Calculated properties

Q: What does RPBE//r2SCAN+rVV10 give for the reaction O-H* + InMe2(OiPr) → O-InMe(OiPr)* + CH4 (first ligand exchange) on hydroxylated cubic bixbyite In₂O₃(111) with 3.4 bridging OH groups per nm² (1.78 nm² supercell) (remark: not checked against measurements)?
A: The precursor-state adsorption energy before reaction (negative = bound) is -0.58 eV, the reaction energy after desorption of the gaseous product, relative to the separated reactants is -0.89 eV, the energy change from separated reactants to products still adsorbed on the surface is -0.72 eV and the E_des of the gaseous product is -0.17 eV.

Task: estimate the r2SCAN ΔSCF on r2SCAN+rVV10 geometries result for a C atom (bonded to 3 H and N; C-N 1.49 Å) of intact adsorbed Hf(NEtMe)4 on clean β-Si₃N₄(0001) surface (coverage 0.67 × 10¹⁴ cm⁻²) (remark: its lab check passed, but had no case like this; the surface is metastable, as it has a lower form; partly dissociated, with a bond stretched by over 18%).
Answer: binding energy E_b of the carbon 1s level with respect to the vacuum level of the surface without adsorbates (calibrated to one measured line) 290.42 eV

Task: estimate the PBEsol on r2SCAN geometries result for Ni on Al's site in NbAl3 (I4/mmm) (the lowest of the inequivalent sites, rich limits set by the pure elements or spontaneous vacancies, ignoring other compounds) (remark: not checked against measurements).
Answer: solution energy of Ni under Nb-rich conditions, relative to bulk Ni -0.19 eV and solution energy of Ni under Al-rich conditions, relative to bulk Ni 0.37 eV

Task: estimate the r²SCAN result for a Pd dopant on a N site in NbN (niobium(III) nitride) (P6̄m2) (remark: not checked against measurements).
Answer: solution energy of Pd relative to bulk Pd and N₂ 9.33 eV

Q: What does r²SCAN give for interstitial zinc near the interface between amorphous Al₂O₃ and the underlying amorphous InGa₃Zn₂O₈ (4.7 Å into the amorphous InGa3Zn2O8 from interface 2, bonded to 5 O at charge +2, Fermi level at the VBM of amorphous InGa3Zn2O8, against hcp Zn) (remark: one site in one model; includes a wider rearrangement of the stack; the defect moves or rebonds away from this site; not converged with the cell's size; not checked against measurements)?
A: The ΔE_f, charge state +2 is -3.94 eV.

Task: estimate the r²SCAN result for C trapped at a vacancy of Al in Ni₂Al₃ (P3̄m1) (energetically most favorable Al site) (remark: not checked against measurements).
Answer: common logarithm of the vacancy content per matrix atom that puts half of the C in C–vacancy complexes at 800 °C -8.4

Q: What does r2SCAN+rVV10 on r2SCAN geometries give for the recoil ejection of Br from the surface of bare p(2×2) buckled-dimer (100) surface of germanium modified by adding 1.6 HBr per square nanometer (topmost Br, bonded to 1 surface Ge atom, initial velocity along the outward normal, 1.28 nm² supercell, T = 0 K) (remark: the same calculation in r2SCAN missed its lab check on differences between elements' cohesive energies)?
A: The unrelaxed removal energy of neutral Br (all atoms fixed) is 3.40 eV.

Q: What does HSE give for a Zn dopant on an Al site neighboring an Y dopant on an Al site in alpha-aluminium oxide (R3̄c) (charge +1, spin 1, about C1 symmetry, nucleus: Y with 8 O at 2.07 to 3.03 Å, part of the defect, 3.09 Å from the atom with the most spin) (remark: the isotropic part lacks core polarization)?
A: The ⁸⁹Y HFC principal value (smallest in magnitude) is -3.96 MHz, the intermediate-magnitude principal value of the ⁸⁹Y hyperfine tensor is -4.02 MHz and the largest-magnitude principal value of the ⁸⁹Y hyperfine tensor is -8.73 MHz.

Q: What does r2SCAN+rVV10 give for rock salt Zn0.67Mg0.33O with uncompensated vacancies on 4.17% of the O sites (σ = 0, single SQS configuration, Zn₃₂Mg₁₆O₄₆) (remark: not checked against measurements)?
A: The a lattice parameter is 4.228 Å.

Q: What does harmonic transition-state theory on rev-vdW-DF2 give for the reaction Ru(dmbd)(CO)3* → Ru(CO)3* + dmbd* on Ru(10-15) precovered with 11.8 H per nm² (1.69 nm² cell, dmbd: 2,3-dimethylbutadiene) (remark: this method missed its lab check on clean surfaces' barriers; an adsorbed state may be short-lived; it may split as it lands; DFT didn't follow the whole path; may be too fast, as any rise to the separated fragments isn't counted)?
A: The decadic logarithm of the forward rate coefficient in s⁻¹ at 200 °C is 4.4, the decadic logarithm of the forward rate coefficient in s⁻¹ at 300 °C is 5.6 and the decadic logarithm of the forward rate coefficient in s⁻¹ at 400 °C is 6.5.

Task: estimate the GGA-PBEsol result for the band of the O-H stretch of hydrogen-bonded OH bonded to Mo and Si (one mode per cell) at the reacting site before the step O-H* + O-MoOCl3* → (O)2MoOCl2* + HCl (earlier: MoOCl4 binds at O-H and loses Cl as HCl) on SiO₂ (amorphous, surface OH: 4.1 nm⁻²) (1.5 nm² surface cell) (remark: not checked against measurements; one small patch, and a learned potential made the glass).
Answer: IR intensity per cell with the field normal to the surface 110 km/mol

Task: estimate the RPBE//rev-vdW-DF2 result for the elementary step H₂(ads) + Cl(ads) → HCl(ads) + H(ads) on Al/Rh-terminated RhAl(110) at a precoverage of 6.9 Cl nm⁻² (supercell area of 1.01 nm²).
Answer: activation energy E_a (reference: reactants adsorbed separately) 1.02 eV and E_TS(covered) − E_TS(clean), both relative to the gas phase 0.41 eV